Relaxed structures from a DFT study of Mn substituting for Si at the coincidence interface of B20 CoSi(001) with Ti-terminated TiN(111)

They can include metastable forms and reference structures, such as a clean host or a free molecule. Learned potentials proposed many of the starting structures, and made any amorphous part.

A slab (Co72MnN45Si71Ti60, net moment 18.7 μB), relaxed in r2SCAN with the first 54 atoms held:
249
Lattice="8.7644 0 0 -4.3822 13.1466 0 0 0 34.04" pbc="T T F"
N 2.917 3.534 12.516
N 0.014 3.611 12.501
N -1.472 6.168 12.519
N 1.44 6.208 12.533
N 4.38 0.949 12.618
N 1.45 0.997 12.553
N 7.294 0.954 12.572
N 5.823 3.569 12.569
N 4.365 6.162 12.551
N -0.006 8.824 12.609
N 2.901 8.774 12.597
N 5.819 8.817 12.614
N -1.475 11.44 12.634
N 4.403 11.509 12.608
N 1.457 11.472 12.668
Ti 7.329 2.768 13.596
Ti 2.895 5.268 13.582
Ti 2.973 10.552 13.641
Ti 0.004 0.122 13.714
Ti 2.877 0.099 13.688
Ti -0.015 5.352 13.735
Ti -1.472 7.897 13.672
Ti 5.854 0.094 13.85
Ti 4.371 2.693 13.777
Ti 1.453 2.789 13.754
Ti 5.835 5.296 13.75
Ti 1.444 7.903 13.841
Ti 4.337 7.865 13.765
Ti -2.953 10.542 13.784
Ti -0.01 10.596 13.877
Si 2.731 1.835 15.731
Co -0.924 4.048 15.664
Co 3.558 4.154 15.66
Si 2.69 6.474 15.738
Si 6.923 1.785 15.807
Si -1.687 6.347 15.753
Co -0.784 8.612 15.798
Co 3.519 8.699 15.791
Co -0.718 12.825 15.825
Co 3.406 12.785 15.813
Si -1.666 10.73 15.935
Si 2.469 10.727 15.968
Si 1.313 4.169 16.13
Si -3.056 12.839 16.119
Si 5.69 4.057 16.34
Si 5.723 8.518 16.328
Co 0.435 1.923 16.429
Co 0.453 6.366 16.543
Co 4.849 6.366 16.525
Si 1.326 8.508 16.544
Co 4.838 10.729 16.612
Si 1.307 12.811 16.645
Co 4.795 1.92 16.656
Co 0.402 10.696 16.824
Ti -0.01 0.081 6.525
Ti 2.912 0.08 6.527
Ti 5.834 0.082 6.527
Ti 1.451 2.716 6.506
Ti 4.373 2.715 6.508
Ti 7.296 2.717 6.51
Ti -0.01 5.357 6.502
Ti 2.911 5.357 6.504
Ti 5.834 5.36 6.505
Ti -1.471 7.991 6.52
Ti 1.449 7.992 6.52
Ti 4.374 7.991 6.521
Ti -2.931 10.608 6.531
Ti -0.011 10.607 6.534
Ti 2.913 10.61 6.536
N -0.01 1.831 7.635
N 2.916 1.831 7.636
N 5.833 1.831 7.638
N -1.473 4.468 7.623
N 1.453 4.469 7.624
N 4.373 4.468 7.624
N -0.011 7.105 7.639
N 2.912 7.104 7.637
N 5.833 7.106 7.642
N -1.47 9.73 7.661
N 1.451 9.73 7.662
N 4.371 9.729 7.66
N 2.91 12.35 7.658
N -2.928 12.35 7.658
N -0.009 12.35 7.66
Ti -0.013 3.582 8.833
Ti 2.917 3.58 8.838
Ti 5.832 3.575 8.835
Ti -1.471 6.214 8.845
Ti 1.453 6.214 8.834
Ti 4.37 6.211 8.841
Ti 4.373 0.946 8.862
Ti 7.293 0.949 8.858
Ti 1.454 0.953 8.853
Ti -2.93 8.847 8.875
Ti -0.011 8.845 8.874
Ti 2.909 8.843 8.872
Ti -1.464 11.472 8.884
Ti 1.45 11.469 8.883
Ti 4.373 11.471 8.874
N -0.009 0.074 10.124
N 2.921 0.064 10.126
N 5.829 0.068 10.136
N 1.457 2.704 10.092
N 4.378 2.697 10.097
N 7.291 2.704 10.094
N -0.01 5.345 10.091
N 2.914 5.334 10.084
N 5.83 5.337 10.091
N -1.475 7.966 10.121
N 1.448 7.971 10.124
N 4.372 7.966 10.118
N -2.929 10.59 10.139
N 2.908 10.589 10.14
N -0.009 10.589 10.151
Ti 0.006 1.829 11.339
Ti 1.438 4.448 11.306
Ti 4.392 4.443 11.346
Ti -1.482 4.471 11.341
Ti 2.917 1.825 11.356
Ti 5.827 1.812 11.358
Ti -0.004 7.092 11.363
Ti 2.906 7.094 11.361
Ti 5.819 7.078 11.368
Ti -1.464 9.723 11.417
Ti 1.437 9.722 11.421
Ti 4.372 9.714 11.395
Ti -2.937 12.325 11.366
Ti 0.008 12.326 11.438
Ti 2.908 12.355 11.401
Co 2.558 0.957 17.847
Co -1.78 5.376 17.844
Co 2.595 5.377 17.804
Co 7.02 0.997 17.943
Si -0.873 3.224 17.878
Si 3.454 3.244 17.882
Si -0.891 7.612 17.944
Si 3.507 7.626 17.927
Co -1.811 9.732 17.968
Co 2.615 9.759 18.012
Si -0.926 12.003 18.041
Si 3.509 11.986 18.014
Si 0.464 1.036 18.706
Si 0.476 5.404 18.674
Si 4.844 5.405 18.674
Si 4.833 1.047 18.777
Co 1.346 3.159 18.759
Co 5.743 3.176 18.783
Co 1.358 7.54 18.814
Co 5.73 7.533 18.805
Si 4.843 9.794 18.775
Si 0.467 9.782 18.861
Co -3.043 11.928 18.863
Co 1.353 11.947 18.9
Co -0.839 4.104 20.043
Co 3.525 4.098 20.036
Si 2.643 1.869 20.122
Si 7.053 1.877 20.134
Si -1.718 6.223 20.121
Si 2.668 6.222 20.111
Co -0.864 8.454 20.115
Co 3.547 8.454 20.103
Co -0.88 12.884 20.122
Co 3.545 12.875 20.131
Si -1.738 10.61 20.196
Si 2.673 10.625 20.192
Si 1.295 4.052 20.922
Si 5.679 4.056 20.922
Co 0.417 1.921 21.004
Co 4.799 1.926 21.002
Co 0.422 6.275 20.992
Co 4.806 6.27 20.984
Si 1.29 8.403 20.97
Si 5.671 8.41 20.974
Si -3.108 12.816 20.992
Si 1.274 12.831 20.978
Co 0.4 10.667 21.062
Co 4.803 10.663 21.054
Co 2.596 1.006 22.288
Co 6.981 0.997 22.285
Si -0.892 3.244 22.322
Si 3.479 3.236 22.319
Co -1.768 5.365 22.276
Co 2.616 5.359 22.267
Si -0.884 7.599 22.349
Si 3.498 7.582 22.337
Co -1.8 9.723 22.332
Co 2.601 9.709 22.273
Si -0.929 12 22.359
Si 3.459 11.963 22.395
Si 0.476 1.06 23.15
Si 0.484 5.417 23.139
Si 4.859 5.408 23.136
Si 4.829 1.062 23.154
Co 1.348 3.186 23.2
Co 5.725 3.179 23.191
Co 5.74 7.544 23.241
Co 1.363 7.557 23.225
Si 0.51 9.818 23.203
Si 4.813 9.809 23.218
Co -3.054 11.947 23.239
Co 1.291 12.024 23.179
Co -0.823 4.102 24.476
Co 3.557 4.099 24.478
Co 3.587 8.394 24.511
Co -0.827 8.484 24.492
Co -0.856 12.882 24.495
Co 3.551 12.933 24.469
Si 2.652 1.871 24.565
Si 7.034 1.888 24.562
Si -1.705 6.23 24.554
Si 2.662 6.218 24.555
Si -1.749 10.611 24.575
Mn 2.631 10.613 24.613
Co 0.415 1.897 25.389
Co 4.791 1.888 25.382
Si 1.298 4.042 25.367
Si 5.681 4.03 25.365
Co 0.426 6.274 25.371
Co 4.801 6.261 25.38
Si 5.702 8.402 25.41
Si 1.326 8.459 25.39
Co 4.871 10.631 25.444
Co 0.32 10.654 25.415
Si -3.088 12.811 25.392
Si 1.29 12.783 25.363
Co -1.717 5.319 26.647
Co 2.652 0.964 26.673
Co 7.036 0.956 26.653
Co 2.672 5.319 26.659
Co -1.704 9.699 26.71
Co 2.697 9.673 26.825
Si 3.51 11.936 26.849
Si -0.849 3.187 26.932
Si 3.534 3.186 26.932
Si -0.83 7.546 26.94
Si -0.87 11.969 26.937
Si 3.569 7.525 26.997
Si 4.896 0.952 27.537
Co 1.337 3.137 27.5
Co 5.721 3.122 27.498
Si 0.519 5.334 27.531
Co 1.356 7.49 27.49
Co 5.762 7.473 27.52
Co -3.068 11.903 27.537
Co 1.341 11.884 27.493
Si 0.508 0.967 27.553
Si 4.913 5.323 27.551
Si 0.516 9.691 27.588
Si 4.938 9.674 27.599
